First-principles data

Q: What does optB88-vdW//r2SCAN+rVV10 give for an inhibitor layer of benzotriazole (bound by benzotriazole → C6H5N3*) on pristine W(110) (1.48 nm² surface unit cell) (remark: r2SCAN+rVV10 missed its lab check on layers' densities and losses; sensitive to the site)?
A: The saturation coverage (until sites run out or further molecules gain over 2.0 eV less than the first) is 2.0 molecules per nm².

Q: What does scalar-relativistic ωB97M-V give for an isolated system of two neutral rhenium atoms (lowest electronic state found, relative to the separated-atom limit) (remark: not checked against measurements; lacks spin-orbit coupling, which matters here)?
A: The interaction energy (1.1 Å apart) is 165.9 eV, the interaction energy (1.2 Å apart) is 99.15 eV, the interaction energy (1.3 Å apart) is 58.42 eV, the interaction energy (1.4 Å apart) is 33.38 eV, the interaction energy (1.5 Å apart) is 18.19 eV and the interaction energy (1.6 Å apart) is 9.207 eV.

Q: What does transition-state theory on ωB97M(2)//PBE0-D3(BJ) give for the gas-phase reaction Zr(OMe)4 → ZrH(OMe)3 + HCHO (remark: not checked against measurements; the saddle lies below the separated products)?
A: The log10 of the high-pressure rate constant in s⁻¹ (200 °C) is -11.6, the log10 of the high-pressure rate constant in s⁻¹ (300 °C) is -7.0 and the log10 of the high-pressure rate constant in s⁻¹ (400 °C) is -3.7.

Q: What does transition-state theory on HSE06-D3(BJ)//r2SCAN+rVV10 give for tetrakis(dimethylamido)hafnium adsorbed on a full inhibitor layer of trimethoxy(propyl)silane (bound by Si(nPr)(OMe)3 + H* → SiC5H13O2* + CH4O; 2.3 per nm²), less one molecule per cell, on hydroxylated ZrO2(-111) in the monoclinic phase, with 4.5 bridging OH/nm² (1.33 nm² surface unit cell) (remark: not checked against measurements; with estimated vibrations)?
A: The Arrhenius activation energy of molecular desorption (250 °C) is 2.36 eV, the log10 of the rate constant of molecular desorption in s⁻¹ (150 °C) is -2.9, the log10 of the rate constant of molecular desorption in s⁻¹ (250 °C) is 2.4 and the log10 of the rate constant of molecular desorption in s⁻¹ (350 °C) is 6.1.

Q: What does HSE06-D3(BJ)//r2SCAN+rVV10 give for the reaction O-[C3H9Si]* + HfCl4 → O-HfCl3* + [C3H9Si]Cl at a full inhibitor layer of (dimethylamino)trimethylsilane (bound by SiMe3(NMe2) + H* → SiC3H9* + C2H7N; 2.5 per nm²), less one molecule per cell, on amorphous Si2N2O functionalized with NH2 at 1.7/nm², OH at 3.4/nm² and NH at 3.4/nm² (1.18 nm² surface unit cell) (remark: not checked against measurements; its edge-sharing tetrahedra may be unusually reactive; one patch of a glass that a learned potential made; the slab has a lower form)?
A: The transition-state energy (relative to the separated reactants) is 0.45 eV, the activation barrier (from the adsorbed state) is 1.70 eV, the reaction energy (from the separated reactants to the adsorbed products) is -0.90 eV and the reaction energy (from the separated reactants to the separated products) is -0.38 eV.

Task: estimate the LDA on r2SCAN geometries result for slip by 1/2[1-10] on the (111) plane in ZnS (F-43m, cubic) (shuffle set, 2% biaxial compressive strain in the slip plane) (remark: not checked against measurements).
Answer: unstable stacking fault energy (relaxed only along the normal) 951 mJ/m²

Q: What does PBEsol (partly with r2SCAN force constants) + T-matrix and Boltzmann transport give for Co on B's site in zinc-blende BP (F-43m) (charge +1, 1 unpaired electron, no free-carrier scattering, 1e20 defects/cm³) (remark: the same calculation in r2SCAN missed its lab check on dopants that give free carriers; leaves out scattering by the defect's spin or reorientation; rough, as its spin state depends on the k-points)?
A: The mean phonon-defect scattering rate (1.5 THz) is 2.8 ns⁻¹, the mean phonon-defect scattering rate (2 THz) is 16 ns⁻¹, the mean phonon-defect scattering rate (3 THz) is 780 ns⁻¹, the mean phonon-defect scattering rate (4 THz) is 120 ns⁻¹, the mean phonon-defect scattering rate (6 THz) is 180 ns⁻¹ and the mean phonon-defect scattering rate (8 THz) is 130 ns⁻¹.

Q: What does ωB97M-V/SMD//B3LYP-D4 give for the aqueous cleavage of the Si-N bond of Si(NH2)3-NHSi(OH)3 (a cluster model of silicon nitride) by HF with H3O⁺ (3 further explicit waters, etchant at 1 mol/L, its parts already together, associative path) (remark: this method missed its lab check)?
A: The Gibbs energy of the fourth intermediate relative to the separated reactants (adduct, 25 °C) is -162.5 kJ/mol, the Gibbs energy of the fifth transition state relative to the separated reactants (2 H transfers, 25 °C) is -89.0 kJ/mol, the Gibbs energy of the fifth intermediate relative to the separated reactants (adduct, 25 °C) is -126.2 kJ/mol, the Gibbs energy of the sixth transition state relative to the separated reactants (2 H transfers, 25 °C) is -113.8 kJ/mol, the Gibbs energy of the sixth intermediate relative to the separated reactants (adduct, 25 °C) is -149.3 kJ/mol and the Gibbs energy of the seventh intermediate relative to the separated reactants (adduct, 25 °C) is -132.2 kJ/mol.

Task: estimate the PBE0-D3(BJ) result for the gas-phase reaction [Cd(OiPr)2]2 → 2 Cd(OiPr)2 (remark: not checked against measurements).
Answer: dissociation enthalpy at 298 K 148.1 kJ/mol and reaction entropy at 298 K and 1 bar 191 J/(mol K)

Task: estimate the HSE06-D3(BJ) result for the band of the N-H stretch of hydrogen-bonded NH bonded to two Si (the lower in wavenumber of 2 such; one mode per cell) at the reacting site after the step N-H* + SiMe3Cl → N-SiMe2Cl* + CH4 on β-Si3N4(0001) with 6.0 NH2 and 6.0 NH per nm² (1.5 nm² cell) (remark: not checked against measurements; the product may have lower forms).
Answer: infrared intensity (per cell, field normal to the surface) 88 km/mol

Task: estimate the r2SCAN+rVV10 result for layered hexagonal (held flat) AlN with Gd on 33.3% of the cation sites (clamped to the wurtzite phase's (0001) plane at +3% biaxial strain, one quasi-random Al32Gd16N48 cell).
Answer: volume per cation site 24.84 Å³, c/a ratio 1.397 and mean in-plane stress (positive if tensile) -6.6 GPa

Task: estimate the transition-state theory on r2SCAN+rVV10 result for the reaction H2S(g) → SH* + H* (dissociative adsorption) at the two atoms of one dimer (bare Si and bare Si) on otherwise H-covered Si(001)-2×1 (2.36 nm² cell) (remark: this method missed its lab check on barriers).
Answer: log10 of the rate of crossing the barrier in s⁻¹ (from the gas at 1 Torr, per free site, 1000 °C) 4.7

Task: estimate the rev-vdW-DF2 result for the dissociation of Ru(TMM)(CO)* into Ru(CO)* and TMM* on Ru(0001) (tmm: trimethylenemethane) (remark: close to its periodic image, so may depend on the cell's size).
Answer: Ru-C distance in the transition state (breaking bond) 3.08 Å, magnitude of the transition state's imaginary frequency (rigid slab) 68 cm-1, net Bader charge on the adsorbate in the transition state -0.92 e and zero-point correction to the forward barrier 0.04 eV

Task: estimate the rev-vdW-DF2//r2SCAN+rVV10 result for the etch step (*O)2Si(OH)2 + HF(g) → (*O)2SiF(OH) + H2O(g) (HF replacing OH) on α-quartz SiO2(0001) with 9.7 Q2 silanols (OH groups) per nm² (surface unit cell of 1.44 nm²) (remark: r2SCAN+rVV10 missed its lab check on barriers).
Answer: activation barrier (from the adsorbed state) 1.02 eV, transition-state energy (relative to the separated reactants) 0.48 eV and reverse barrier (from the adsorbed products) 0.99 eV

Q: What does r2SCAN with spin–orbit coupling + Boltzmann transport with a constant mean free path give for La2Rh7 (R-3m, rhombohedral) (r2SCAN-relaxed structure) (remark: not checked against measurements)?
A: The transverse orbital magnetoresistance Δρ/ρ (averaged over three axes, with field times mean free path at 100 T nm) is 4.3 %, the transverse orbital magnetoresistance Δρ/ρ (averaged over three axes, with field times mean free path at 1000 T nm) is 80 %, the longitudinal orbital magnetoresistance Δρ/ρ (averaged over three axes, with field times mean free path at 100 T nm) is 2.1 % and the longitudinal orbital magnetoresistance Δρ/ρ (averaged over three axes, with field times mean free path at 1000 T nm) is 30 %.

Q: What does r2SCAN on r2SCAN+rVV10 geometries give for an N atom (bonded to 2 C and Ta; one of 3 alike) of gaseous (tert-butylimido)tris(diethylamido)tantalum (Ta(NtBu)(NEt2)3) (single molecule in vacuum)?
A: The Bader charge of N (ground state) is -1.27 e, the Bader charge of N (with the core hole, counting its charge) is -1.19 e and the range of the initial-state N 1s shifts over the like atoms (highest less lowest) is 0.12 eV.